Calculated properties

## A-lanthanum oxide, Al–Zr complex (AlLa–ZrLa), charge state +1
DFT-r2SCAN results
remark: such values missed their lab check, which had only other elements
initial-state La 3d binding-energy shift from the perfect crystal (one atom 3.1 Å from the defect's centre, the lower in value of 2 sorts there): 0.33 eV
initial-state La 3d binding-energy shift from the perfect crystal (one atom 3.1 Å from the defect's centre, the higher in value of 2 sorts there): 0.39 eV
initial-state La 3d binding-energy shift from the perfect crystal (one atom 4.2 Å from the defect's centre): 0.35 eV
initial-state La 3d binding-energy shift from the perfect crystal (one atom 4.9 Å from the defect's centre): 0.36 eV